Simulation summary

kotoite-type Mg₃B₂O₆, neutral vacant B site (Va_B), 44-atom supercell by PBEsol => net spin magnetic moment per cell 2.999 Bohr magnetons